Simulation summary

formula & symmetry & case & method & result \\
\hline
cubic V$_3$W$_5$ & Im$\bar{3}$m, No. 229 & -0.75% (110) biaxial strain & hybrid DFT (HSE06) & mean density of states in a window of roughly ±0.2 eV centred on E$_F$ 0.498 states/eV per atom; strain energy 0.960 meV/atom; average in-plane normal stress (+ tensile, − compressive) -1.783 GPa \\
NbZr3C2N2 & Cmmm & on the lattice of HfZr3C2N2 & AM05 & mean density of states in a window of roughly ±0.2 eV centred on E$_F$ 0.326 states/eV per atom \\
rhombohedral TiGaN$_2$ & R3m, No. 160 & - & DFT (LDA) & mean density of states in a window of roughly ±0.2 eV centred on E$_F$ 0.387 states/eV per atom \\
tetragonal CdSc$_2$ZrO & P4/mmm, No. 123 & in the unit cell of MgSc$_2$ZrO & MS2 & mean density of states in a window of roughly ±0.2 eV centred on E$_F$ 0.576 states/eV per atom \\
trigonal TiPt$_2$Se$_6$ & P$\bar{3}$m1, No. 164 & 6 GPa & HSE06+D3(BJ) & mean density of states in a window of roughly ±0.2 eV centred on E$_F$ 0.161 states/eV per atom \\
cubic ScRuRhGa & F$\bar{4}$3m, No. 216 & - & DFT-PBEsol & mean density of states in a window of roughly ±0.2 eV centred on E$_F$ 0.690 states/eV per atom; mean magnitude of the group velocity on the Fermi surface 4.086 10⁵ m/s \\
tetragonal Y$_4$Rh$_3$Pd & P4/mmm, No. 123 & - & HISS & mean density of states in a window of roughly ±0.2 eV centred on E$_F$ 0.371 states/eV per atom \\
tetragonal Ag$_4$Co & I4/m, No. 87 & - & PBEsol+SOC & mean density of states in a window of roughly ±0.2 eV centred on E$_F$ 0.835 states/eV per atom; largest atomic spin magnetic moment 1.741 μ_B; highest atom-resolved orbital moment m$_L$ in absolute value 0.215 μ_B \\